DFT results

Q: What does B3PW91 give for Y2Se3 in R-3c?
A: The atomic volume is 28.9 Å³/atom.